Computed values

When V substituting for Ti in Ti2Rh4Ni2B [I4/mmm] (1 in 8) is calculated with vdW-DF3-opt1, the average DOS within approximately ±0.4 eV of the Fermi level is 0.588 states/eV per atom.